Computed values

Q: What does HISS give for a (100) slab of NiCuSrF6 (C2) (8.1 Å thick film)?
A: The net magnetic moment μ is 0.33 μ_B/atom.

Q: What does SOGGA give for a (010) slab of Na2RbH3 (Immm) (9.5 Å thick film) (remark: doubtful: it includes the strain energy of another functional's geometry)?
A: The surface energy γ is 0.23 J/m2.

Task: estimate the TM result for a ruthenium-on-niobium substitution in Cr3Si-type PtNb3 (1 of 24 replaced) (remark: doubtful: it includes the strain energy of another functional's geometry).
Answer: substitution energy E_sub 0.06 eV

Q: What does HSE give for the (010) surface of Be2HgZnSe4 (Cm) (9.7 Å film)?
A: The average nearest-neighbor distance is 2.279 Å, the vertical distance between the film's topmost and bottommost nuclei is 8.681 Å and the shortest interatomic distance d_min is 2.164 Å.

Q: What does GGA-PBEsol give for a scandium-on-yttrium substitution in Pb2YSbO6 (C2/m) (1 of 4 replaced)?
A: The calculated largest Eg near the Fermi energy is 2.259 eV and the calculated HOMO-LUMO energy gap ΔEHL is 2.259 eV.

Task: estimate the WC result for a (001) slab of PoSe3 (Im-3m) (14.7 Å thick film).
Answer: electronic density of states near the Fermi level (within about 0.2 eV) 0.599 states/eV per atom

Q: What does PBEsol+D3(BJ) give for In substituting for Mg in antifluorite Mg2Ge (Fm-3m) (1 in 16)?
A: The calculated HOMO-LUMO energy gap ΔEHL is 0.000 eV.

Task: estimate the LDA result for the (100) surface of IrAsTe (Pmn21) (17.7 Å film) (remark: doubtful: it includes the strain energy of another functional's geometry).
Answer: surface energy γ 1.57 J/m2

Q: What does HSE give for a sheet of AgScP2Se6?
A: The conduction band minimum below the vacuum level is 3.63 eV.

Task: estimate the GGA-PBEsol result for Pt3RhBa8 (R-3m).
Answer: electronic density of states near the Fermi level (within about 0.4 eV) 0.582 states/eV per atom

Q: What does GGA-PBEsol give for MnV2Ti (Immm)?
A: The volume per atom is 12.8 Å³/atom.

Q: What does HSE give for a sheet of Th2S2SeH2?
A: The lattice parameter a is 4.015 Å and the vertical height h between the lowest and highest atoms is 7.253 Å.

Q: What does HISS give for a neutral molybdenum vacancy in MoTaC2 (P-3m1) (36-atom simulation cell)?
A: The electronic density of states near the Fermi level (within about 0.4 eV) is 0.434 states/eV per atom.

Task: estimate the GGA-PBEsol result for Ca3Lu4O9 (R3).
Answer: one-third of the trace of the high-frequency dielectric tensor 4.056 and orientationally averaged refractive index in the long-wavelength limit 2.014

Task: estimate the LDA (VWN) result for a (001) slab of Au3Sc (Pmmn) (14.9 Å thick film).
Answer: electronic density of states near the Fermi level (within about 0.2 eV) 0.467 states/eV per atom

Q: What does PET-OMat-S (machine-learned potential) give for TaNbMoMn (P4mm)?
A: The G_Hill is 73.05 GPa, the Young's modulus E in the Hill approximation is 197.1 GPa, the single-crystal elastic constant C11 is 366.4 GPa, the single-crystal elastic constant C12 is 141.3 GPa, the single-crystal elastic constant C13 is 143.7 GPa and the single-crystal elastic constant C33 is 364.9 GPa.